DFT results

ordered Ge0.5Si0.5C [No. 115], external pressure of 2.5 GPa by r²SCAN => ΔV/V -1.160 %
SbPO4 [No. 63] by OFR2 => enthalpy of formation -1.82 eV per atom
TlHSe [Pm] by AK13 => CBM effective mass 0.51 m₀
AlCuY2 [No. 123] by PBEsol => enthalpy of formation -0.33 eV per atom
TaW3 [Immm], +2% biaxial strain in the (001) plane by LDA (VWN)+SOC => calculated band gap 0.00 eV
In4CuNi [No. 123] by PBEsol (remark: without LO-TO splitting) => highest phonon wavenumber at q = 0 (without LO–TO splitting) 196 cm-1
GaSc2P [No. 63], (001)-plane biaxial strain: -1% by HSE06 => calculated band gap 0.00 eV
Au3LiNa2C6 [No. 155] by DD-RSH-CAM => calculated band gap 3.59 eV
AlSc4C2Sb [No. 187] by HSE06 (remark: doubtful: it includes the strain energy of another functional's geometry) => enthalpy of formation -0.74 eV per atom
RuV3 [No. 225] by PBEsol => λ 0.235, 300 K electron mean free path 12.59 nm
Ga2Cu2SeTe3 [No. 5] by vdW-DF-cx => atomic volume 26.5 Å³ per atom
AlTi3B [No. 221] by LDA => enthalpy of formation -0.41 eV per atom
GaAuMg2Se4 [No. 121], external pressure of 8 GPa by MN15 => calculated direct band gap 3.762 eV
ordered Sr0.5Ca0.5N2 [No. 5] by r²SCAN => shortest Ca nearest-neighbour distance 2.311 angstrom, longest Ca bond length in the first coordination shell 2.783 angstrom
ZnPt3V2 [No. 123], ε_[001] = -0.75%, uniaxial by SevenNet-l3i5 (machine-learned potential) => minimum optical phonon frequency ω_min at the Γ point (imaginary modes negative) 61.82 cm-1
SnBr2 [No. 12], ε_[100] = -0.75%, uniaxial by LDA => calculated band gap 1.64 eV [experiment: unstrained SnBr2 (Pnma): band gap 3.4 eV]
Hf4Zr [I4/m] by PBEsol => atomic volume 21.7 Å³ per atom
Sn2ZrTiAs2 [No. 99] by PBEsol => atomic volume 20.2 Å³ per atom
GaNi2Y2 [No. 71], (001)-plane biaxial strain: -1.5% by PBEsol => atomic volume 17.6 Å³ per atom
BaB2ZrO6 [No. 148] by PBEsol => total (electronic + ionic) dielectric constant 14.7 [experiment: BaB2ZrO6 (phase not stated): static permittivity 7 (ceramic, commercial LTCC product)]
Au2RhSc [No. 123], ε_[110] = -1.5%, uniaxial by LDA => atomic volume 15.7 Å³ per atom
Ga2Li2S3Se [No. 5] by r²SCAN (remark: doubtful: two programs disagree under PBEsol) => average nearest-neighbour interatomic distance 2.335 angstrom, unit-cell edge length b 5.618 angstrom, lattice constant c 5.685 angstrom, Ga–neighbour distance averaged over the 4 closest atoms 2.316 angstrom
Sc5GdTeO12 [No. 1] by HISS => CBM effective mass 1.29 m₀
VTi3C2Ge2 [No. 156] by r2SCAN+rVV10 => enthalpy of formation -0.85 eV per atom